[r²SCAN] LaScSe3 in Pnma, No. 62: formation energy from the elements = -2.19 eV/atom
[HISS] Y6Pd2LiAg3 in I4mm, No. 107: density of states N(E) averaged over approximately EF ± 0.4 eV = 0.571 states/eV per atom
[r²SCAN] rhombohedral C3S in R3m, No. 160, -1.2% biaxial strain in the (10-10) plane (remark: without LO-TO splitting): top zone-centre optical mode = 987 1/cm
[r²SCAN] Be4Se3O in P-43m, No. 215: electron effective mass m* = 0.39 m₀
[r²SCAN] BaMgTl2Cl6 in R-3, No. 148, on the lattice of SrMgTl2Cl6: static εr = 10.9
[HSE06] FePdPt2 in P4/mmm, No. 123, +1.5% uniaxial strain along [110] (remark: without LO-TO splitting): top zone-centre optical mode = 220 1/cm
[PBEsol] Ba4GeS5 in I4: volume per atom = 29.8 Å³/atom
[rev-vdW-DF2+SOC] tetragonal manganese mononitride, +1.6% biaxial strain in the (001) plane: density of states N(E) averaged over approximately EF ± 0.4 eV = 0.465 states/eV per atom, maximum local spin moment = 3.168 μ_B, max. abs. orbital moment on a single atom = 0.003 μ_B; vs experimental value: unstrained MnN (θ, tetragonally distorted rocksalt, I4/mmm): ordered moment 3.3 μB (for Mn, 298 K, neutron powder diffraction)
[HSE06] Ga2AlBSb4 in P-42m, No. 111: formation energy from the elements = -0.01 eV/atom
[rVV10] HfMoS3Te in P3m1: min. optical phonon freq. at Γ (imag. as negative) = 20.44 1/cm
[PET-MAD-S 1.6 (machine-learned potential)] MgScPt2Ga2 in P-3m1, No. 164 (remark: without LO-TO splitting): top zone-centre optical mode = 311 1/cm
[LAK] BaCoSiO6 in P312, No. 149 (remark: not the ground state; doubtful: it includes the strain energy of another functional's geometry): formation energy from the elements = -1.99 eV/atom